According to GGA-PBEsol, Mg2LaInSi (I4mm) has a density of states within about 0.2 eV of the Fermi level of 0.563 states/eV per atom.